First-principles data

indium arsenide, interstitial C ($\mathrm{C_{i}}$) by r2SCAN+rVV10 with HSE06 band edges (remark: a lower state may be missing; a further charge may be stable; this method missed its lab check) => highest thermodynamically stable charge state 1 e, lowest value of q among the stable charge states 0.00 e
hafnium oxide in Pca2$_1$, interstitial H ($\mathrm{H_{i}}$) by HSE06 (remark: a lower state may be missing) => highest thermodynamically stable charge state 1 e, lowest value of q among the stable charge states -1 e
cubic cadmium sulfide in F-43m, Sn-for-Cd substitution ($\mathrm{Sn_{Cd}}$) by DD-RSH-CAM (remark: a further charge may be stable) => highest thermodynamically stable charge state 2 e, lowest value of q among the stable charge states 0.00 e
In$_3$AlAs$_4$ in P-43m, Sb-for-Al substitution ($\mathrm{Sb_{Al}}$), atomically ordered alloy by r2SCAN+rVV10 with HSE06 band edges => highest thermodynamically stable charge state 2 e, lowest value of q among the stable charge states 0.00 e
ScAl$_7$N$_8$ in Cm, Ti-for-Sc substitution ($\mathrm{Ti_{Sc}}$), atomically ordered alloy by r2SCAN with HSE06 band edges (remark: this method missed its lab check) => highest thermodynamically stable charge state 1 e, lowest value of q among the stable charge states -1 e
zinc-blende InP in F-43m, interstitial Pt by r2SCAN+rVV10 with HSE06 band edges (remark: a lower state may be missing; a further charge may be stable; a charge may not be stable) => highest thermodynamically stable charge state 2 e
tungsten trioxide in P2$_1$/c, H-for-O substitution ($\mathrm{H_{O}}$), site 4e (2 × W, mean bond length 1.91 Å) by HSE06 (remark: a lower state may be missing; a further charge may be stable; this method missed its lab check) => highest thermodynamically stable charge state 1 e, lowest value of q among the stable charge states 0.00 e
3C-silicon carbide, interstitial Cu ($\mathrm{Cu_{i}}$) by r2SCAN with HSE06 band edges (remark: a lower state may be missing) => highest thermodynamically stable charge state 1 e, lowest value of q among the stable charge states 0.00 e
HZO in Cmmm, Sb-for-Hf substitution ($\mathrm{Sb_{Hf}}$) by DD-RSH-CAM (remark: this method missed its lab check) => highest thermodynamically stable charge state 1 e, lowest value of q among the stable charge states -1 e
2H-tungsten diselenide, interstitial Mn ($\mathrm{Mn_{i}}$) by HSE06 (remark: a lower state may be missing; a further charge may be stable; this method missed its lab check) => highest thermodynamically stable charge state 2 e, lowest value of q among the stable charge states 0.00 e
trigonal yttrium oxyfluoride, S-for-F substitution ($\mathrm{S_{F}}$) by DD-RSH-CAM (remark: a further charge may be stable; this method missed its lab check) => highest thermodynamically stable charge state 5 e, lowest value of q among the stable charge states -1 e
PZT 50/50 in R3m, Sn-for-Pb substitution ($\mathrm{Sn_{Pb}}$), at the 3a Wyckoff position with 9 O nearest neighbours, average distance 2.77 Å by DD-RSH-CAM => highest thermodynamically stable charge state 2 e, lowest value of q among the stable charge states 0.00 e
zinc-blende aluminum phosphide, C-for-Al substitution ($\mathrm{C_{Al}}$) by r2SCAN with HSE06 band edges (remark: a further charge may be stable; this method missed its lab check) => highest thermodynamically stable charge state 1 e, lowest value of q among the stable charge states 0.00 e
gallium nitride, Ca-for-Ga substitution ($\mathrm{Ca_{Ga}}$) by HSE06 (remark: a charge may not be stable; a lower state may be missing; a further charge may be stable; not checked against measurements) => highest thermodynamically stable charge state 1 e, lowest value of q among the stable charge states -1 e
YAG (YAG) in Ia-3d, As-for-O substitution ($\mathrm{As_{O}}$) by DD-RSH-CAM (remark: a further charge may be stable; this method missed its lab check) => highest thermodynamically stable charge state 5 e, lowest value of q among the stable charge states -1 e
zinc-blende GaP in F-43m, Fe on Ga's site by DD-RSH-CAM (remark: this method missed its lab check) => highest thermodynamically stable charge state 0.00 e, lowest value of q among the stable charge states -1 e